Crystal & Symmetry & Case & Theory & Remark & E$_{surf}$ [J/m2] \\
\hline
intermetallic Ta$_{2}$V$_{3}$Os & No. 166 & (01-15) surface & DFT (r2SCAN) & - & 3.3 \\
CePt2In6Sn & I4/mmm & (107) surface & RPBE & - & 0.7 \\
HfTe3 & P21/m & (10-3) surface & r²SCAN+rVV10 & - & 0.3 \\
In(TeO$_{3}$)F & No. 11 & (010) surface & DFT (r2SCAN) & - & 0.4 \\
Y$_{2}$CS & No. 194 & (10-11) surface & DFT (r2SCAN) & may be polar & 1.4 \\
Zr$_{6}$AlTe$_{2}$ (zirconium aluminum telluride) & No. 189 & (11-21) surface & DFT (PBEsol) & - & 1.5 \\
Sc$_{6}$Te$_{2}$Se & No. 62 & (001) surface & r²SCAN+rVV10 & - & 1.2 \\
Mo$_{5}$B$_{3}$ (molybdenum boride) & No. 140 & (114) surface & DFT (r2SCAN) & - & 3.2 \\
intermetallic EuIn$_{2}$ & No. 194 & (0001) surface & DFT (r2SCAN) & - & 0.8 \\
thulium(III) sulfide (Tm$_{2}$S$_{3}$) & No. 11 & (30-1) surface & DFT (r2SCAN) & - & 0.7 \\
Ra$_{3}$GeO$_{5}$ & No. 140 & (100) surface & DFT (r2SCAN) & - & 0.8 \\
LiTi$_{5}$Te$_{10}$ (lithium titanium telluride) & No. 2 & (01-1) surface & r²SCAN+rVV10 & - & 0.2 \\
Na$_{2}$Sn$_{2}$Se$_{3}$ (sodium tin selenide) & No. 199 & (211) surface & r²SCAN+rVV10 & - & 0.4 \\
La11ScGa20O48 & F222 & (011) surface & DFT (r2SCAN) & - & 1.2 \\
Ti$_{2}$Si (titanium silicide) & No. 189 & (10-10) surface & DFT (r2SCAN) & - & 2.5 \\
SrPb7Ti12O32 & Cm & (11-2) surface & r²SCAN+rVV10 & - & 0.7 \\
Mg8Tl & I4/mmm & (110) surface & DFT (r2SCAN) & - & 0.7 \\
Ba$_{24}$RhSn$_{7}$O$_{40}$ (barium rhodium tin oxide) & No. 82 & (110) surface & DFT (r2SCAN) & - & 0.7 \\
Cu3GeS4 & I-42m & (101) surface & DFT (r2SCAN) & - & 0.6 \\
Ag$_{8}$Hg$_{16}$In$_{7}$ZrSe$_{32}$ & No. 1 & (001) surface & r²SCAN+rVV10 & perhaps lowered by a distortion & 0.4 \\
Cd$_{2}$SnGeP$_{4}$ & No. 82 & (121) surface & r²SCAN+rVV10 & - & 0.9 \\
BaAu$_{2}$Sb$_{2}$ (barium gold antimonide) & No. 11 & (11-1) surface & r²SCAN+rVV10 & - & 0.7 \\
LiSr$_{4}$Si$_{4}$N$_{8}$F & No. 104 & (101) surface & DFT (r2SCAN) & may be polar & 1.6 \\
Zr3TlC2 & P63/mmc & (10-12) surface & DFT (r2SCAN) & - & 2.0 \\